1. Li₂MoTcO₆ [R3, no. 146]: r2SCAN+U heat of formation -2.0 eV atom⁻¹
2. ScGaSiO₅ [P2₁/c, no. 14]: DFT-r2SCAN calculated electronic band gap 4.9 eV
3. Al₂Nb₆O₁₁ [P3̄m1, no. 164], no spin: r2SCAN+U heat of formation -2.8 eV atom⁻¹
4. TiP₂Se₆ [Fdd2, no. 43]: r2SCANh V/N 30 Å³ per atom
5. ZnPtO2 [Pc]: DFT-r2SCAN crystallographic density Dx 10.09 g/cm³, E_compound − E_competing phases 81 meV per atom, E_coh per atom 4.21 eV atom⁻¹, DOS(EF) 0.08 per eV per atom
6. PdTiO₂ [Pmma, no. 51]: r2SCAN+U (remark: the magnetic order is undecided) net magnetization 0.1 μB per atom
7. BaCrHfO6 [P1]: DFT-r2SCAN heat of formation -2.9 eV atom⁻¹
8. RuO₂ [I4₁/amd, no. 141]: DFT-r2SCAN net magnetization 0.0 μB per atom
9. VCr₂CoAs₃ [C2/m, no. 12]: r2SCAN+rVV10 largest atomic magnetic moment 3.42 μ_B, μ0M 0.44 T, absolute spin polarisation at the Fermi level 83 %, FM stabilisation energy against the most favourable competing order -19 meV per magnetic atom
10. ScTi₂CN₂ [Immm, no. 71]: the RPA on formation and cohesion (on r2SCAN's orbitals) (remark: from hcp Ti) RPA formation energy -1.54 eV atom⁻¹
11. Mn2F3 [F-43m]: DFT-HSE06 calculated electronic band gap 3.5 eV
12. BaMnGe [P4/nmm]: DFT-r2SCAN B0 30 GPa
13. In₃Al₂N₅ [R3m, no. 160]: DFT-r2SCAN calculated electronic band gap 0.7 eV [lab value: Al0.40In0.60N (alloy, P63mc): optical gap 2.3 eV (film, 298 K, apparent gap, high residual carrier concentration, optical transmittance)]
14. ThMnAl [Imma, no. 74]: DFT-r2SCAN r2SCAN saturation magnetization μ_0M_s 0.00 T
15. Mo₅O₁₂ [Pbcn, no. 60]: r2SCAN+U calculated lowest direct bandgap 2.43 eV
16. Li₁₁Cr₃Ti₄O₁₈ [C2/m, no. 12]: r2SCAN+U V/N 9 Å³ per atom
17. Cd₃SeS₂ [Cmc2₁, no. 36]: r2SCAN+rVV10 net magnetization 0.0 μB per atom
18. TaIrSi [Pnma, no. 62]: DFT-r2SCAN B0 279 GPa
19. Cr2Pd2Pt [I4/mmm]: DFT-r2SCAN modulus of rigidity (G) 88 GPa, Young modulus 225 GPa
20. BeGa₂Te₂ [I4₁/amd, no. 141]: DFT-r2SCAN crystallographic density Dx 5.09 g/cm³, E_compound − E_competing phases 43 meV per atom, E_coh per atom 3.12 eV atom⁻¹
21. Bi₂CrS₄ [P3, no. 143]: r2SCAN+rVV10 (remark: the magnetic order is undecided) net magnetization 0.0 μB per atom
22. Ca₃TiO₅ [R3̄m, no. 166]: DFT-r2SCAN heat of formation -3.2 eV atom⁻¹
23. LuMn2GaGe [I4mm]: DFT-r2SCAN crystallographic density Dx 8.11 g/cm³, E_compound − E_competing phases 18 meV per atom, E_coh per atom 3.98 eV atom⁻¹, DOS(EF) 0.49 per eV per atom
24. CsMn₄AsS₃ [Cmcm, no. 63]: DFT-HSE06 largest atomic magnetic moment 4.22 μ_B, μ0M 0.00 T, FM stabilisation energy against the most favourable competing order -281 meV per magnetic atom
25. Sc₂IrO₅ [C2/c, no. 15]: DFT-r2SCAN V/N 12 Å³ per atom
26. Y₂Co₃Al [R3̄m, no. 166]: DFT-r2SCAN B0 95 GPa
27. ZnCr2TiN2 [P63/mmc]: DFT-r2SCAN V/N 11 Å³ per atom
28. K₃Na₂SiP₃(110) slab [P2₁/c, no. 14]: DFT-r2SCAN surface energy 0.3 J/m²
29. Mn3AlC [Pm-3m]: DFT-r2SCAN crystallographic density Dx 5.46 g/cm³, E_compound − E_competing phases -8 meV per atom, E_coh per atom 4.36 eV atom⁻¹, DOS(EF) 0.52 per eV per atom
30. FeAsTe [Pbca]: DFT-r2SCAN modulus of rigidity (G) 100 GPa, Young modulus 234 GPa
31. KSiNH₄F₁₄ [P1, no. 1]: DFT-HSE06 calculated lowest direct bandgap 6.90 eV
32. VO [Pmmn], start: r²SCAN: DFT (r2SCAN) starting DFT (r2SCAN) gap for G0W0 1.55 eV